First-principles data

the aqueous reaction HF + Si(OH)2(NH2)2 → NH3 + SiF(OH)2(NH2) (undissociated molecules at 1 mol/L in pure water, no explicit solvent) was studied in ωB97M-V/SMD//B3LYP-D4 (remark: checked against only a few measurements; the continuum hydrates HF too weakly), where its ΔG of reaction (25 °C) equals -86.0 kJ/mol and its electronic energy change of the reaction equals -83.3 kJ/mol. Within HSE06, Li2PtIn (F-43m, no. 216) (r2SCAN-optimized geometry) is found to have a ρ₀ × λ, isotropic constant electron mean free path of 9.33 ×10⁻¹⁶ Ω m². Within scalar-relativistic PBE0, an isolated pair of neutral He and Co atoms (lowest electronic state found, classical scattering by the repulsive part of the potential, by centre-of-mass energy) (remark: not checked against measurements) is found to have a diffusion cross-section Q⁽¹⁾ at E = 100 eV of 1.12 Å², a diffusion cross-section Q⁽¹⁾ at E = 300 eV of 0.549 Å², a diffusion cross-section Q⁽¹⁾ at E = 1000 eV of 0.221 Å² and a diffusion cross-section Q⁽¹⁾ at E = 3000 eV of 0.0777 Å². An O atom (bonded to 1 In and 2 Ga; 2.83 Å from the defect) at an O vacancy (charge 0; the missing O was bonded to 3 In and 1 Ga; nearest metals In at 1.5 Å, In at 2.1 Å, Ga at 2.5 Å, In at 2.8 Å and Ga at 3.5 Å) in non-crystalline InGaZnO4 was studied in HSE06 on r²SCAN geometries (remark: such values missed their lab check; a learned potential made the glass), where its electric quadrupole coupling constant C_Q of the O-17 nucleus equals 5.40 MHz. Within PBE0-D3(BJ), the gas-phase reaction Ir(Me-amd)(cod) + NH3 → Ir(NH2)(cod) + HMe-amd (Me-amd: N,N'-dimethylacetamidinato, cod: 1,5-cyclooctadiene) (remark: not checked against measurements; the saddle lies below the separated products; the reactants first form a complex; the barrier from the reactants' complex may be much higher) is found to have a Δ‡H (one step, 298 K, from separated reactants) of -18.0 kJ/mol and an Eyring activation entropy of one step at 298 K and 1 bar, with separated reactants as reference of -180 J/(mol K). A nearest-neighbor V_Si–B_Si pair in 4H-silicon carbide (both defect sites at hexagonal (h) Si positions, net magnetization 1 μB in charge state 0 and 0 μB in charge state -1) was studied in DD-r²SCAN (remark: the same atoms are lower as another defect; may be a broken-symmetry spin state; the spin is unsure; from an extrapolated curve; such barriers missed their lab check, and real ones can be far lower), where its electron capture barrier Eb (classical, CCD, initial charge state q = 0) equals 0.78 eV. Within HSE06-D3(BJ)//r²SCAN+rVV10, the reaction O-H* + HfCl4 → O-HfCl3* + HCl at a full inhibitor layer of aniline (bound by aniline + OH* → C6H6N* + H2O; 2.7 per nm²) on amorphous MoO3 surface bearing 4.1 OH groups per square nanometer, a model of the native oxide on Mo metal (lateral cell area: 1.46 nm²) (remark: not checked against measurements; a structure isn't fully relaxed; one patch of a glass that a learned potential made) is found to have an energy of the separated products relative to the separated reactants of -0.80 eV. Within RPBE//r²SCAN+rVV10, the reaction Mo(MeCp)(CO)2(NO) → O* + C8H7MoNO2* (Mo(MeCp)(CO)2(NO) = dicarbonyl(methylcyclopentadienyl)(nitrosyl)molybdenum) on bare Mo(110) (1.12 nm² cell) (remark: r2SCAN+rVV10 missed its lab check on barriers; the adsorbed molecule has a nearly broken bond) is found to have an activation barrier from the adsorbed state of 0.02 eV. Within rev-vdW-DF2//r²SCAN+rVV10, the etch step F2(g) → F (on a further Si and a further Si) + F (on its neighbour Si), with the surface's Si-Si parted (the first reaction of F2 near the Ge-Si dimer bond of (*Si)2(*SiH)GeH; Ge in place of the reacting Si atom) on Si(100)-(2×1) surface with every surface dimer terminated by one H per atom (lateral cell area of 1.18 nm²) (remark: not checked against measurements) is found to have an energy of reaction, separated reactants to product of -5.73 eV. Within RPBE on r²SCAN+rVV10 geometries, the short-circuited ZrB2/wz-GaN/ZrB2 heterostructure (Zr-terminated electrodes, all layers (0001)-oriented) (film thickness 8 cation planes, AlB2-structured ZrB2 strained in-plane to match the film, atomically sharp interfaces, single-domain state) (remark: the same calculation in HSE06 missed its lab check; carriers spilled into the film in r2SCAN+rVV10, so barriers and fields reflect a pinned band edge, not the interface; in GaN, electron barriers came out too high and hole barriers too low) is found to have an electron barrier Φe at the interface with negative bound polarization charge of -1.00 eV, an n-type Schottky barrier with polarisation pointing towards the interface of 0.44 eV, an EF − EV at the interface that the polarisation points away from of 2.98 eV and a hole Schottky barrier height with polarization pointing toward the interface of 1.54 eV. Within PBEsol, sigma-5 (210)[001] symmetric tilt grain boundary in fcc Cu with Bi impurity (0.86 nm² per solute atom) (remark: the same calculation in r2SCAN missed its lab check) is found to have a minimum segregation energy over all sites, relative to a substitutional site in bulk Cu (negative if bound) of -1.32 eV. Within ωB97X-D3(BJ), the gas-phase protolysis ZrF4 + HCl → ZrClF3 + HF is found to have a length of the newly formed Zr–Cl bond in the first product of 2.34 Å, a Mayer's bond order for the new zirconium-chlorine bond in the first-listed product of 1.04, a q_Zr (Hirshfeld, product 1) of 0.96 e, a r_H–F (new bond in product 2) of 0.93 Å and a Mayer bond order between the newly bonded H and F atoms in the second product of 0.97. Within r²SCAN+rVV10, one CH4 molecule in methylated silica glass (SiCOH) with three Si atoms for every two methyl groups (simulation cell Si27C18O45H54) (at the saddle point for passage through one cell's bottleneck, whose centre lies 1.98 Å from the closest atom of the undistorted glass network, closest approach 2.02 Å between H and H) (remark: the glass is a bond-switching model; one of the path's saddles is unconfirmed, so the barrier may be too low) is found to have a 7th highest harmonic frequency from the guest-only partial Hessian of 1320 cm-1, a 8th highest harmonic frequency from the guest-only partial Hessian of 1310 cm-1, a 9th highest harmonic frequency from the guest-only partial Hessian of 1310 cm-1, a 10th highest harmonic frequency from the guest-only partial Hessian of 270 cm-1, a 11th highest harmonic frequency from the guest-only partial Hessian of 190 cm-1 and a 12th highest harmonic frequency from the guest-only partial Hessian of 160 cm-1. The reaction OH(surface) + 1/2 F2(g) → F(surface) + 1/2 O2(g) + 1/2 H2(g) on GaN(0001) (initially 0.75 ML OH + 0.25 ML H2O filling the Ga top sites) with 1.0 F atoms per nm² in place of OH (lateral cell area of 1.05 nm²) was studied in r²SCAN+rVV10 (remark: not checked against measurements; the polar slab has an unscreened field; the starting surface has a lower form), where its ΔEr averaged over coverage from 0 to this value equals -0.70 eV. Within r²SCAN-D4//ωB97X-D3(BJ), ion-pair production in the gas phase (e + GaCl(AsH3) → Ga(AsH3)⁺ + Cl⁻ + e) (remark: not checked against measurements) is found to have an Eth (thermochemical, 0 K) of 6.67 eV. Within HSE06-D3//r²SCAN+rVV10, H2S at the mono-H-terminated Ge(110) surface, one H per topmost Ge (intact molecule, surface coverage 0.74 nm^-2) (remark: not checked against measurements) is found to have an energy of adsorption, negative when adsorption is favorable of -0.20 eV.